Calculated properties

Co4Cu3BiO12 [Im-3] by HSE06 → theoretical least direct gap 1.87 eV, theoretical band gap with spin-orbit coupling 1.69 eV, theoretical least direct gap with spin-orbit coupling 1.84 eV